First-principles data

[r²SCAN] trigonal Rh9Ta2Zr [P-3m1] (remark: without LO-TO splitting): ω_max(Γ) = 253 cm-1